Calculated properties

[transition-state theory on r2SCAN+rVV10] amorphous SiO2 with 4.1 OH per nm², reaction O-H* + Hf(NMe2)4 → O-Hf(NMe2)3* + HNMe2 (Hf(NMe2)4 = tetrakis(dimethylamido)hafnium) at a full inhibitor layer of butyltrihydroxysilane (bound by Si(nBu)(OH)3 + H* → SiC4H11O2* + H2O; 2.8 per nm²), less one molecule per cell,, 1.45 nm² cell, gas at 10 Pa (remark: not checked against measurements; from a constrained structure, not a true saddle; one patch of a glass that a learned potential made; the slab has a lower form; with estimated vibrations): log10 of the net rate per site in s⁻¹, ignoring competing reactions (150 °C) = 4.1, log10 of the net rate per site in s⁻¹, ignoring competing reactions (250 °C) = 4.1, log10 of the net rate per site in s⁻¹, ignoring competing reactions (350 °C) = 4.0
[transition-state theory on optB88-vdW//r2SCAN+rVV10] amorphous Si3N4 with surface densities of 4.3 NH2 and 4.3 NH per nm², reaction N-H* + HfCl4 → N-HfCl3* + HCl, 1.16 nm² cell, gas at 10 Pa (remark: r2SCAN+rVV10 missed its lab check on sticking probabilities; its edge-sharing tetrahedra may be unusually reactive; one patch of a glass that a learned potential made; the slab has a lower form): log10 of the net rate per site in s⁻¹, ignoring competing reactions (150 °C) = 2.3, log10 of the net rate per site in s⁻¹, ignoring competing reactions (250 °C) = 4.0, log10 of the net rate per site in s⁻¹, ignoring competing reactions (350 °C) = 4.1, log10 of the net rate per site in s⁻¹, ignoring competing reactions (450 °C) = 4.0